Simulation summary

Within LDA, Al4Ga2As3I3 in Cm, #8 (remark: doubtful: it includes the strain energy of another functional's geometry) is found to have an energy of mixing from Ga2AsI and Al2AsI in the Cm structure of 3.725 meV/atom.